Simulation summary

[optB88-vdW] Ba₂Sr₂Li₃AgAs₄ (Imm2) (remark: doubtful: it includes the strain energy of another functional's geometry): energy of mixing ΔE_mix (reference states: Ba₄Li₃AgAs₄ and Sr₄Li₃AgAs₄, both in space group Imm2) = 7.874 meV atom⁻¹